Calculated properties

With GGA-PBEsol, we obtain for Co6Pd in I4/mmm an elastic tensor component C13 of 200.7 GPa, an elastic tensor component C33 of 295.3 GPa, an elastic tensor component C44 of 153.1 GPa, a largest atomic spin magnetic moment of 1.742 μB, an isotropic Poisson ratio (VRH) of 0.304 and a v_L (polycrystal) of 6.154 km s⁻¹.
With GGA-PBEsol, we obtain for a neutral iodine monovacancy (site 1 of 2) in a sheet of zirconium diiodide (36-atom cell) a net magnetic moment of the simulation cell (spin only) of 1 μB and a largest atomic spin magnetic moment of 0.237 μB.